Compound & Symmetry & Method & Remark & Result \\
\hline
AgF6HoRb2 & #87 & CAM-B3LYP & - & net spin moment 0.40 μB/atom \\
AlInPSb & #156 & r2SCAN & - & atomic volume 27.2 Å^3/atom \\
Mn4O12SrV3 & #148 & PBE+U & - & atomic volume 10.9 Å^3/atom \\
CdPb4S4Se & R3m & WC & doubtful: it includes the strain energy of another functional's geometry & ΔE_f -0.61 eV/atom \\